DFT results

4H-silicon carbide, complex of a Si-site vacancy and O substituting for C, 4H polytype, charge -1, spin 1/2, on the hexagonal site of C and the quasi-cubic site of Si, about C1 symmetry, nucleus: C with 3 Si at 1.78 to 1.79 Å, 3.37 Å from the atom with the most spin; HSE06; smallest-magnitude principal component of the carbon-13 HFC tensor 12.4 MHz; ¹³C hyperfine tensor eigenvalue with the second-largest absolute value 12.5 MHz; largest-magnitude principal value of the ¹³C hyperfine tensor 31.0 MHz; core-polarization correction to the ¹³C Fermi-contact hyperfine coupling -6.67 MHz